First-principles data

Ca2TiNbO6 in Pmm2 by SevenNet-0 (machine-learned potential) → lowest optical phonon at the zone centre (negative if imaginary) 78.65 cm⁻¹
YScInN3 in P3m1 by DFT-PBE → lowest optical phonon at the zone centre (negative if imaginary) 98.05 cm⁻¹
CuPt-type In0.5Al0.5P, at p = 0.5 GPa by DFT-PBEsol → lowest optical phonon at the zone centre (negative if imaginary) 74.39 cm⁻¹
zirconium mononitride (ZrN) in P63/mmc by DFT-PBE → lowest optical phonon at the zone centre (negative if imaginary) 180.0 cm⁻¹